| formula | symmetry | theory | epitaxial strain on iron (001) at the optimal symmetry-conserving lattice match [%] | minimum coincidence cell area A_min on Fe(001) (misfit ≤ 2%) [Å²] | misfit strain for the best simple symmetry-preserving match to Fe(001) [%] | misfit strain for the best simple lattice match to Fe(001) [%] |
|---|---|---|---|---|---|---|
| BaEuFe2O5 | P4/mmm | DFT (r2SCAN) | 3.0 | 140 | 3.0 | 3.0 |
| ThMnGeO | #129 | DFT (r2SCAN) | 0.6 | 16 | 0.6 | 0.6 |